Computed values

r²SCAN+U predicts that Pt2TiO6 (space group Pbcn, #60) has a lattice thermal conductivity along the a axis at 300 K from the Boltzmann transport equation with r2SCAN+U of 27.77 W/(m K), a b-axis κL at 300 K from the phonon BTE with r2SCAN+U of 20.14 W/(m K), a κL along c at 300 K (r2SCAN+U, phonon BTE) of 31.98 W/(m K), a largest eigenvalue of κ_lat (r2SCAN+U, phonon BTE, T = 300 K) of 31.98 W/(m K), a thermal-conductivity-weighted median phonon mean free path Λ50 at 300 K (Boltzmann transport, r2SCAN with Hubbard U) of 139.8 nm and an average lattice thermal conductivity of the isotopically pure crystal at 300 K (BTE, r2SCAN+U) of 26.94 W/(m K).
r²SCAN+U gives SmBiV2W2O12 (space group Pc, #7) (remark: without scattering by spins) a lattice thermal conductivity along the a axis at 300 K from the Boltzmann transport equation with r2SCAN+U of 4.10 W/(m K), a b-axis κL at 300 K from the phonon BTE with r2SCAN+U of 2.61 W/(m K), a κL along c at 300 K (r2SCAN+U, phonon BTE) of 3.12 W/(m K), a largest eigenvalue of κ_lat (r2SCAN+U, phonon BTE, T = 300 K) of 4.11 W/(m K) and an average lattice thermal conductivity of the isotopically pure crystal at 300 K (BTE, r2SCAN+U) of 3.29 W/(m K).
r²SCAN+U predicts that MoBO3 (space group P6322, #182) (remark: without scattering by spins) has a lattice thermal conductivity along the a axis at 300 K from the Boltzmann transport equation with r2SCAN+U of 26.99 W/(m K), a b-axis κL at 300 K from the phonon BTE with r2SCAN+U of 26.99 W/(m K), a κL along c at 300 K (r2SCAN+U, phonon BTE) of 29.84 W/(m K), a largest eigenvalue of κ_lat (r2SCAN+U, phonon BTE, T = 300 K) of 29.84 W/(m K) and an average lattice thermal conductivity of the isotopically pure crystal at 300 K (BTE, r2SCAN+U) of 30.03 W/(m K).
r²SCAN+U predicts that NiPtO3 (space group P21/c, #14) (remark: without scattering by spins) has a lattice thermal conductivity along the a axis at 300 K from the Boltzmann transport equation with r2SCAN+U of 24.93 W/(m K), a b-axis κL at 300 K from the phonon BTE with r2SCAN+U of 20.32 W/(m K), a κL along c at 300 K (r2SCAN+U, phonon BTE) of 17.16 W/(m K), a largest eigenvalue of κ_lat (r2SCAN+U, phonon BTE, T = 300 K) of 24.96 W/(m K) and an average lattice thermal conductivity of the isotopically pure crystal at 300 K (BTE, r2SCAN+U) of 21.04 W/(m K).